First-principles data

According to r2SCAN, Y₂RhPt [No. 123] has a N_4d(EF) of Y in states/(eV·Y atom) of 0.43, a N_4d(EF) of Rh in states/(eV·Rh atom) of 0.52 and a N_5d(EF) of Pt in states/(eV·Pt atom) of 0.21.

According to r2SCAN, NbPt12Al3 [P4/mmm] has a lightness in the CIE L*a*b* color space of 83, a redness (a*) of -2, a b* coordinate in CIELAB colour space of 0.00 and a CIELAB chroma of 2.

According to r2SCAN, La₃Co₇Al₂ [No. 166] has a N_5d(EF) of La in states/(eV·La atom) of 0.37, a N_4f(EF) of La in states/(eV·La atom) of 0.060, a N_3d(EF) of Co in states/(eV·Co atom) of 0.54 and a N_3p(EF) of Al in states/(eV·Al atom) of 0.25.

According to r²SCAN+rVV10 shifted to the HSE06 gap, CsSrScBr₆ [No. 163] has a n(E ⊥ c) at 589 nm of 1.74 and a RI at 589 nm (along c) of 1.73.